Calculated properties

[r²SCAN+D4] Ga3PAs2 [Immm]: volume = 17.9 Å³/atom